Formula; Case; Method; Remark; Result
adsorbed Cl atom on CoSi2(110) with mixed Co–Si termination; -; rev-vdW-DF2; -; "shortest Cl-Si distance (adsorbate Cl, surface Si) 2.22 angstrom; shortest Cl-Co distance (adsorbate Cl, surface Co) 2.39 angstrom"
Cl adatom on Si-terminated NiSi2(111); -; rev-vdW-DF2; -; shortest Cl-Si distance (adsorbate Cl, surface Si) 2.10 angstrom
atomic Cl adsorbed on Si-terminated tetragonal MoSi2(112) precovered with 8.1 Cl per nm²; in-plane cell area 1.24 nm²; rev-vdW-DF2; "the surface itself rearranges; the layer has a lower arrangement that the search missed; may include a further rebuilding of the surface"; shortest Cl-Si distance (adsorbate Cl, surface Si) 2.10 angstrom
adsorbed Cl2 on clean Pnma NiSi(010), with b the shortest cell edge; coverage 0.89 per nm², reacted: split into 2 × Cl (on Si), 1 Cl-Cl bond opened; RPBE; "the thin slab distorts; the surface is metastable, as it has a lower form"; shortest adsorbate–surface Cl–Si distance 2.12 angstrom